Computed values

We ran HSE06 on r2SCAN geometries on a Ga atom (bonded to 4 O at 1.82 to 1.87 Å) (the higher in coupling of 2 such) in amorphous InGaZnO4 of low density (5.24 g/cm³) (defect-free, quenched sample 8) (remark: such values missed their lab check; a learned potential made the glass) and found that its ⁷¹Ga quadrupole coupling constant (C_Q) is 7.3 MHz.